First-principles data

gaseous VO(OEt)3, name: triethoxooxovanadium by binary-encounter-Bethe (BEB) theory on G0W0 levels//ωB97X-D3(BJ) (remark: not checked against measurements) -> total ionisation cross section σ_ion for 12 eV electrons 0.527 Å², total ionisation cross section σ_ion for 15 eV electrons 2.85 Å², total ionisation cross section σ_ion for 20 eV electrons 8.66 Å², total ionisation cross section σ_ion for 30 eV electrons 17.5 Å², total ionisation cross section σ_ion for 50 eV electrons 25.4 Å², total ionisation cross section σ_ion for 70 eV electrons 27.7 Å²
CH3OH oxidative addition at Ir(Me-amd)(CO)2 forming IrH(Me-amd)(CH3O)(CO)2 in the gas phase, Me-amd: N,N'-dimethylacetamidinate by ωB97X-D3(BJ) (remark: a species has a lower, rearranged form) -> entropy of reaction at 298 K and 1 bar -182.1 J/(mol K), ΔZPVE from reactants to products 1.1 kJ mol⁻¹
a regular Si-N bond near the interface of nitrided SiO2 on the polar faces of 4H-SiC, 1.6 Å into the amorphous SiO2 from interface 1, the Si face, (0001), of 4H-SiC against nitrided SiO2, total charge 0, reaction: Si-N + H2O → Si-OH + H-N by HSE06 + transition-state theory with a kT/h prefactor (remark: one path at one site in one model; may include a change elsewhere in the stack; not checked against measurements) -> decadic logarithm of the forward rate constant in 1/s, corrected for zero-point energy, at 125 °C -2.1, decadic logarithm of the forward rate constant in 1/s, corrected for zero-point energy, at 400 °C 4.3, decadic logarithm of the ZPVE-corrected rate constant of the reverse reaction in s⁻¹ at 125 °C 2.3, decadic logarithm of the ZPVE-corrected rate constant of the reverse reaction in s⁻¹ at 400 °C 6.9
amorphous SiO2 surface carrying 4.1 × 10¹⁴ OH/cm², band of the torsion of OH bonded to Si (one mode per cell) at the reacting site before the step O-H* + SiMe3(NEt2) → O-SiMe2(NEt2)* + CH4, 1.5 nm² cell by PBEsol (remark: not checked against measurements; one small patch, and a learned potential made the glass; less sure, as it couples to atoms that were held) -> infrared intensity per cell for polarization perpendicular to the surface 9.4 km/mol